Computed values

| Compound | Space group | Theory | Remark | Energy of formation [eV per atom] |
|---|---|---|---|---|
| AgCuAlInTe4 | I-4 | r2SCAN+D3(BJ) | doubtful: it includes the strain energy of another functional's geometry | -0.36 |